| formula | symmetry | system | theory | result |
|---|---|---|---|---|
| Ca5Pd4Ag | No. 123 | - | HSE06 | electronic DOS in a window of about ±0.2 eV centered on the Fermi energy 0.284 states/eV per atom |
| In4Ga2As5Sb | P1 | neutral As vacancy (site 1 of 5), 24-atom cell | HSE06 | calculated ε(lowest unoccupied) − ε(highest occupied) 0.000 eV |